Computed values

Ti₂ZnGe₃ (010) surface (Amm2), 3.7 Å slab by AM05 → average DOS within approximately ±0.2 eV of the Fermi level 0.926 states/eV per atom
WAgCu (I4mm) by DFT-PBEsol → average DOS within approximately ±0.2 eV of the Fermi level 0.599 states/eV per atom, average v_F 5.087 10⁵ m/s, Hill shear modulus 67.36 GPa, VRH Young's modulus 181.3 GPa, elastic constant C11 324.6 GPa, elastic constant C12 124.3 GPa